Formula; Theory; Remark; Result
tetragonal Ba2HfS4(001)/orthorhombic ScAlN2(010) [wurtzite (10-10)]; r²SCAN+rVV10 with HSE06 band edges; -; "VBO (Ba2HfS4 relative to ScAlN2) -0.84 eV; CBO (Ba2HfS4 relative to ScAlN2) -3.43 eV"
F-43m ZnSe(110) on Fdd2 Sr3As4(010); r²SCAN+rVV10 with HSE06 band edges; -; "VBO (ZnSe relative to Sr3As4) -1.11 eV; CBO (ZnSe relative to Sr3As4) 0.10 eV"
orthorhombic GeSe(001)/cubic KCl(110); r²SCAN+rVV10 with HSE06 band edges; -; "VBO (GeSe relative to KCl) 3.09 eV; CBO (GeSe relative to KCl) -2.17 eV"
cubic HfO2(110)/rhombohedral ZnSnF6(01-12); r²SCAN+rVV10 with HSE06 band edges; -; "VBO (HfO2 relative to ZnSnF6) 3.28 eV; CBO (HfO2 relative to ZnSnF6) 2.38 eV"
cubic AlSb(110)/tetragonal NiF2(110); r²SCAN+rVV10 with HSE06 band edges; -; "VBO (AlSb relative to NiF2) 3.78 eV; CBO (AlSb relative to NiF2) -0.65 eV"
monoclinic LaTaO4(001)/cubic GaSb(110); r²SCAN+rVV10 with HSE06 band edges; -; "VBO (LaTaO4 relative to GaSb) -3.39 eV; CBO (LaTaO4 relative to GaSb) 0.99 eV"
hexagonal MoS2(0001)/GaSe(0001) (P63/mmc); r²SCAN+rVV10 with HSE06 band edges; -; "VBO (MoS2 relative to GaSe) -0.32 eV; CBO (MoS2 relative to GaSe) -0.67 eV"
hexagonal BeO(11-20)/orthorhombic Ba5Sb4(001); r²SCAN+rVV10 with HSE06 band edges; -; "VBO (BeO relative to Ba5Sb4) -5.71 eV; CBO (BeO relative to Ba5Sb4) 3.17 eV"
P21/c Ca3WO6(10-1) on C2/m Gd3BiO3(100); r²SCAN+rVV10 with HSE06 band edges; 4f levels left out; "VBO (Ca3WO6 relative to Gd3BiO3) -4.40 eV; CBO (Ca3WO6 relative to Gd3BiO3) -0.40 eV"
cubic Tm2O3(110)/cubic InP(110); r²SCAN+rVV10 with HSE06 band edges; 4f levels left out; "VBO (Tm2O3 relative to InP) -2.02 eV; CBO (Tm2O3 relative to InP) 2.24 eV"
tetragonal BaWO4(101)/HfO2(010) (Pbca); r²SCAN+rVV10 with HSE06 band edges; -; "VBO (BaWO4 relative to HfO2) -0.92 eV; CBO (BaWO4 relative to HfO2) -0.71 eV"
orthorhombic Sn2S3(001)/trigonal CaI2(0001); r²SCAN+rVV10 with HSE06 band edges; -; "VBO (Sn2S3 relative to CaI2) 1.33 eV; CBO (Sn2S3 relative to CaI2) -1.73 eV"
hexagonal InGaO3(11-20)/tetragonal Cu2ZnGeSe4(101); r²SCAN+rVV10 with HSE06 band edges; -; "VBO (InGaO3 relative to Cu2ZnGeSe4) -2.92 eV; CBO (InGaO3 relative to Cu2ZnGeSe4) -0.42 eV"
Pnma GeSe(100) on P63/mmc BaAgP(0001); r²SCAN+rVV10 with HSE06 band edges; -; "VBO (GeSe relative to BaAgP) -1.29 eV; CBO (GeSe relative to BaAgP) -0.69 eV"
Fm-3m BaF2(111) on P4/mbm RbAlF4(001); r²SCAN+rVV10 with HSE06 band edges; -; "VBO (BaF2 relative to RbAlF4) -1.36 eV; CBO (BaF2 relative to RbAlF4) -2.18 eV"
P42/mnm TiO2(110) on P63/mmc MoSe2(0001); r²SCAN+rVV10 with HSE06 band edges; -; "VBO (TiO2 relative to MoSe2) -2.45 eV; CBO (TiO2 relative to MoSe2) -0.48 eV"
Pnma SrCaSn(100) on P2/c ZnWO4(010); r²SCAN+rVV10 with HSE06 band edges; -; "VBO (SrCaSn relative to ZnWO4) 4.20 eV; CBO (SrCaSn relative to ZnWO4) 0.47 eV"
hexagonal CdS(0001)A/rhombohedral Bi2Se3(0001); r²SCAN+rVV10 with HSE06 band edges; -; VBO (CdS relative to Bi2Se3) 0.17 eV
F-43m BAs(110) on F-43m AlAs(110); r²SCAN+rVV10 with HSE06 band edges; -; "VBO (BAs relative to AlAs) 0.43 eV; CBO (BAs relative to AlAs) 0.21 eV"
tetragonal CuGaSe2(110)/tetragonal CuInS2(110); r²SCAN+rVV10 with dielectric-dependent hybrid r²SCAN band edges; -; VBO (CuGaSe2 relative to CuInS2) 0.21 eV
tetragonal InGaP2(100) [zincblende (110)]/orthorhombic GeSe(001); r²SCAN+rVV10 with HSE06 band edges; -; "VBO (InGaP2 relative to GeSe) 0.06 eV; CBO (InGaP2 relative to GeSe) 0.51 eV"
monoclinic ZrO2(11-1)/monoclinic Ba3As14(001); r²SCAN+rVV10 with HSE06 band edges; -; "VBO (ZrO2 relative to Ba3As14) -1.93 eV; CBO (ZrO2 relative to Ba3As14) 1.52 eV"
hexagonal CdS(0001)A/orthorhombic V2MoO8(010); r²SCAN+rVV10 with HSE06 band edges; -; "VBO (CdS relative to V2MoO8) 1.30 eV; CBO (CdS relative to V2MoO8) 1.55 eV"
tetragonal PtS(101)/tetragonal BaTe3(001); r²SCAN+rVV10 with HSE06 band edges; -; "VBO (PtS relative to BaTe3) -0.03 eV; CBO (PtS relative to BaTe3) 0.15 eV"
tetragonal InGaP2(100) [zincblende (110)]/tetragonal Si3Ge(112) [diamond structure (110)], fit 2; r²SCAN+rVV10; not checked against measurements; "VBO (InGaP2 relative to Si3Ge) -0.42 eV; CBO (InGaP2 relative to Si3Ge) 0.51 eV"
P-4m2 InGaP2(112) [zincblende (110)] on P-4m2 InGaAs2(112) [zincblende (110)], fit 2; r²SCAN+rVV10 with dielectric-dependent hybrid r²SCAN band edges; not checked against measurements; "VBO (InGaP2 relative to InGaAs2) -0.51 eV; CBO (InGaP2 relative to InGaAs2) 0.80 eV"
tetragonal Ga2AsP(100) [zincblende (110)]/cubic CuBr(110); r²SCAN+rVV10; not checked against measurements; "VBO (Ga2AsP relative to CuBr) -0.32 eV; CBO (Ga2AsP relative to CuBr) 0.20 eV"
Fm-3m Ba2MgWO6(100) on P4/nmm SrTiN2(001); r²SCAN+rVV10 with HSE06 band edges; -; "VBO (Ba2MgWO6 relative to SrTiN2) -1.74 eV; CBO (Ba2MgWO6 relative to SrTiN2) 0.64 eV"
R-3m RbSmS2(10-14) on Pca21 ZrO2(110); r²SCAN+rVV10 with HSE06 band edges; 4f levels left out; "VBO (RbSmS2 relative to ZrO2) 2.05 eV; CBO (RbSmS2 relative to ZrO2) -0.36 eV"
Fm-3m PbF2(111) on Pnma BaBr2(001); r²SCAN+rVV10 with HSE06 band edges; -; VBO (PbF2 relative to BaBr2) -0.81 eV
tetragonal CdSnP2(110)/tetragonal CuAlTe2(110); r²SCAN+rVV10 with HSE06 band edges; not checked against measurements; "VBO (CdSnP2 relative to CuAlTe2) -0.26 eV; CBO (CdSnP2 relative to CuAlTe2) -1.17 eV"
tetragonal Cu2WS4(001)/cubic Rb3AuO(100); r²SCAN+rVV10 with HSE06 band edges; -; "VBO (Cu2WS4 relative to Rb3AuO) -0.47 eV; CBO (Cu2WS4 relative to Rb3AuO) 0.85 eV"